{"formula": "rhombohedral MgCaO2", "sg": "R-3m", "case": "biaxial ε∥ = -0.8%, (0001) plane", "xc": "EV93", "computed Eg [eV]": 4.76}
{"formula": "trigonal Rb2AlF6", "sg": "P-3m1", "xc": "r2SCAN", "computed Eg [eV]": 0.00}